{"formula": "the second transition state in the aqueous cleavage of the Ga-As bond of Ga(OH)2(H2O)-AsH2 (a cluster model of GaAs) by OH⁻", "case": "no further explicit waters, etchant at 1 mol/L, hydrolysis; at this point: H transfer", "xc": "ωB97M-V/SMD//B3LYP-D4", "Ga–As(leaving group) Wiberg bond index": 0.04, "partial charge on the central Ga from IAO population analysis [e]": 1.36, "charge of the departing As atom in the intrinsic atomic orbital basis [e]": -0.48}
{"formula": "the second intermediate in the aqueous cleavage of the Ga-As bond of Ga(OH)2(H2O)-AsH2 (a cluster model of GaAs) by H3PO4", "case": "no further explicit waters, etchant at 1 mol/L, a path on which the metal first binds the new group; at this point: with the bond whole and a new group other than water on the metal", "xc": "ωB97M-V/SMD//B3LYP-D4", "Ga–As(leaving group) Wiberg bond index": 0.75, "partial charge on the central Ga from IAO population analysis [e]": 1.20, "charge of the departing As atom in the intrinsic atomic orbital basis [e]": 0.44}
{"formula": "the first intermediate in the aqueous cleavage of the Ga-As bond of GaCl2(H2O)-AsH2 (a cluster model of GaAs) by HBr", "case": "3 further explicit waters, etchant at 1 mol/L, its parts already together, a path on which the metal first binds the new group; at this point: with the bond whole and no new group other than water on the metal", "xc": "ωB97M-V/SMD//B3LYP-D4", "Ga–As(leaving group) Wiberg bond index": 0.76, "partial charge on the central Ga from IAO population analysis [e]": 0.87, "charge of the departing As atom in the intrinsic atomic orbital basis [e]": 0.43}
{"formula": "first intermediate on the reaction profile for Ga-As bond breaking in water with H3PO4 as the etchant (GaAs represented by the Ga(OH)2(H2O)-AsH2 cluster)", "case": "4 further explicit waters, etchant at 1 mol/L, a path on which the metal first binds the new group; at this point: with the bond whole and a new group other than water on the metal", "xc": "ωB97M-V/SMD//B3LYP-D4", "Ga–As(leaving group) Wiberg bond index": 1, "partial charge on the central Ga from IAO population analysis [e]": 1.06, "charge of the departing As atom in the intrinsic atomic orbital basis [e]": -0.10}